First-principles data

beta-silicon carbide, Pb on the Si site (Pb(Si)), neutral by HSE06 (partly with r²SCAN force constants) + T-matrix and Boltzmann transport (remark: the same calculation in r2SCAN missed its lab check; rough, as it's largely extrapolated to long waves; from a small supercell, whose images affect the defect strongly) → 300 K lattice thermal conductivity at a defect density of 1E21 cm-3 46.8 W/m-K